First-principles data

3C-CSi, Be_Si, charge -1, 1 unpaired electron, no free-carrier scattering, 1e20 defects/cm³; HSE06 (partly with r2SCAN force constants) + T-matrix and Boltzmann transport (remark: the same calculation in r2SCAN missed its lab check on dopants that give free carriers; the defect's scattering is probably a little low; leaves out scattering by the defect's spin or reorientation; from a small supercell, whose images affect the defect strongly); average phonon-defect relaxation rate 1/τ at 2 THz, force-constant change only 0.21 ns⁻¹; average phonon-defect relaxation rate 1/τ at 3 THz, force-constant change only 1.2 ns⁻¹; average phonon-defect relaxation rate 1/τ at 4 THz, force-constant change only 4.7 ns⁻¹; average phonon-defect relaxation rate 1/τ at 6 THz, force-constant change only 88 ns⁻¹; average phonon-defect relaxation rate 1/τ at 8 THz, force-constant change only 88 ns⁻¹; average phonon-defect relaxation rate 1/τ at 12 THz, force-constant change only 79 ns⁻¹
α-Ga2O3 in R-3c, As on Ga's site, charge +2, no free-carrier scattering, 1e20 defects/cm³; r2SCAN + T-matrix and Boltzmann transport (remark: this method missed its lab check on dopants that give free carriers; the defect's scattering is probably a little low); average phonon-defect relaxation rate 1/τ at 1.5 THz, force-constant change only 0.53 ns⁻¹; average phonon-defect relaxation rate 1/τ at 2 THz, force-constant change only 2.2 ns⁻¹; average phonon-defect relaxation rate 1/τ at 3 THz, force-constant change only 22 ns⁻¹; average phonon-defect relaxation rate 1/τ at 4 THz, force-constant change only 61 ns⁻¹; average phonon-defect relaxation rate 1/τ at 6 THz, force-constant change only 48 ns⁻¹; average phonon-defect relaxation rate 1/τ at 8 THz, force-constant change only 84 ns⁻¹